Computed values

Within DFT (PBEsol), a neutral Si-site vacancy (V$_{Si}$) (5-fold site) in Au$_2$GdSi$_2$ in P4/nmm (supercell of 30 atoms) (remark: doubtful: a reported test of magnetic order or of stability may not show what is said of it) is found to have a mean outward NN displacement Δr around the defect of -0.395 Å and a maximum host-atom displacement of 1.594 Å. A neutral S-site vacancy (V$_{S}$) in Sc$_4$PS$_4$ in I4/m (supercell of 36 atoms) was studied in DFT (r2SCAN), where its mean outward NN displacement Δr around the defect equals 0.043 Å and its maximum host-atom displacement equals 0.074 Å.